{"formula": "Si(110):H (1 H per top Si) + 2.4 HCl/nm²", "case": "recoil ejection of Cl from the surface, Cl coordinated to 1 Si of the surface and sitting 1.01 Å below the top atom, one run after a 9.322 eV kick straight out along the normal, lateral cell area 1.25 nm², 0 K", "xc": "r²SCAN molecular dynamics", "kinetic energy of the chlorine atom's motion normal to the surface at 7.6 fs into the trajectory [eV]": 9.08, "kinetic energy of the chlorine atom's motion normal to the surface at 15.4 fs into the trajectory [eV]": 8.33, "kinetic energy of the chlorine atom's motion normal to the surface at 22.2 fs into the trajectory [eV]": 7.43, "kinetic energy of the chlorine atom's motion normal to the surface at 30.88 fs into the trajectory [eV]": 6.21, "kinetic energy of the chlorine atom's motion normal to the surface at 40.28 fs into the trajectory [eV]": 5.00, "kinetic energy of the chlorine atom's motion normal to the surface at 50.56 fs into the trajectory [eV]": 3.93}
{"formula": "initially bare amorphous InGaZnO4, then modified (added HCl: 1.7 per nm²)", "case": "recoil ejection of Cl from the surface, kick along the outward normal to the Cl atom, which has 1 Cl-Ga bond to the surface and lies 0.61 Å below the highest atom, 1.16 nm² cell at 0 K, one trajectory after a recoil of 5.158 eV", "xc": "r²SCAN molecular dynamics", "remark": "a learned potential made the glass", "kinetic energy of the chlorine atom's motion normal to the surface at 115.3 fs into the trajectory [eV]": 0.71}